Calculated properties

C_i migration in Ru (P6_3/mmc) (direction of minimum diffusivity, lying in the (001) plane) was studied in r²SCAN + harmonic transition-state theory (remark: this method missed its lab check on diffusivities), where its log10 of the diffusion coefficient in m²/s at 100 °C equals -27.2, its log10 of the diffusion coefficient in m²/s at 400 °C equals -17.8, its log10 of the diffusion coefficient in m²/s at 800 °C equals -13.4, its diffusion activation energy Q (from the slope of the Arrhenius plot at 400 °C) equals 1.56 eV and its base-10 logarithm of the Arrhenius prefactor for diffusion in m²/s at 400 °C equals -6.1.
Within PBEsol + harmonic transition-state theory on rescaled r²SCAN geometries and vibrations, He migration by the interstitial mechanism in CuAl2 (I4/mcm) (in the slowest direction, within the (001) plane) (remark: not checked against measurements; most of the impurity would be trapped at vacancies, so a measured diffusivity would be lower) is found to have a log10 of the diffusion coefficient in m²/s at 100 °C of -18.8, a log10 of the diffusion coefficient in m²/s at 400 °C of -13.2, a log10 of the diffusion coefficient in m²/s at 800 °C of -10.5, a diffusion activation energy Q (from the slope of the Arrhenius plot at 400 °C) of 0.94 eV and a base-10 logarithm of the Arrhenius prefactor for diffusion in m²/s at 400 °C of -6.1.
Within r²SCAN + harmonic transition-state theory, N migration by the interstitial mechanism in TiSi2 (Fddd) (with a the shortest axis and c the longest, in the slowest direction, along [001]) (remark: not checked against measurements) is found to have a log10 of the diffusion coefficient in m²/s at 100 °C of -20.2, a log10 of the diffusion coefficient in m²/s at 400 °C of -14.2, a log10 of the diffusion coefficient in m²/s at 800 °C of -11.3, a diffusion activation energy Q (from the slope of the Arrhenius plot at 400 °C) of 1.01 eV and a base-10 logarithm of the Arrhenius prefactor for diffusion in m²/s at 400 °C of -6.6.
F_i migration in Ti-Al compound TiAl3 (I4/mmm) (transport along [001], the axis of lowest mobility) was studied in PBEsol + harmonic transition-state theory on rescaled r²SCAN geometries and vibrations (remark: not checked against measurements), where its log10 of the diffusion coefficient in m²/s at 100 °C equals -14.5, its log10 of the diffusion coefficient in m²/s at 400 °C equals -10.9, its log10 of the diffusion coefficient in m²/s at 800 °C equals -9.2, its diffusion activation energy Q (from the slope of the Arrhenius plot at 400 °C) equals 0.60 eV and its base-10 logarithm of the Arrhenius prefactor for diffusion in m²/s at 400 °C equals -6.4.
Within r²SCAN+rVV10 + harmonic transition-state theory on rescaled r²SCAN geometries and vibrations, F_i migration in titanium silicide TiSi (Pnma) (transport along [001], the axis of lowest mobility) (remark: not checked against measurements; most of the impurity would be trapped at vacancies, so a measured diffusivity would be lower) is found to have a log10 of the diffusion coefficient in m²/s at 100 °C of -27.4, a log10 of the diffusion coefficient in m²/s at 400 °C of -17.9, a log10 of the diffusion coefficient in m²/s at 800 °C of -13.5, a diffusion activation energy Q (from the slope of the Arrhenius plot at 400 °C) of 1.58 eV and a base-10 logarithm of the Arrhenius prefactor for diffusion in m²/s at 400 °C of -6.1.
Within RPBE + harmonic transition-state theory on rescaled r²SCAN geometries and vibrations, C_i migration in tantalum nitride TaN (P-6m2) (C on the N site with that atom kicked out in the ground state, along the fastest diffusion direction, in the (001) plane) (remark: not checked against measurements; a lower path may have been missed; most of the impurity would be trapped at vacancies, so a measured diffusivity would be lower) is found to have a log10 of the diffusion coefficient in m²/s at 100 °C of -39.7, a log10 of the diffusion coefficient in m²/s at 400 °C of -25.0, a log10 of the diffusion coefficient in m²/s at 800 °C of -18.1, a diffusion activation energy Q (from the slope of the Arrhenius plot at 400 °C) of 2.45 eV and a base-10 logarithm of the Arrhenius prefactor for diffusion in m²/s at 400 °C of -6.6.
H_i migration in Ti-Al compound TiAl (P4/mmm) (excluding tunneling effects, slowest principal axis of D, parallel to [001]) was studied in r²SCAN+rVV10 + harmonic transition-state theory on rescaled r²SCAN geometries and vibrations (remark: not checked against measurements; run without spin, though r2SCAN would give the crystal moments), where its log10 of the diffusion coefficient in m²/s at 100 °C equals -17.6, its log10 of the diffusion coefficient in m²/s at 400 °C equals -12.2, its log10 of the diffusion coefficient in m²/s at 800 °C equals -9.7, its diffusion activation energy Q (from the slope of the Arrhenius plot at 400 °C) equals 0.89 eV and its base-10 logarithm of the Arrhenius prefactor for diffusion in m²/s at 400 °C equals -5.5.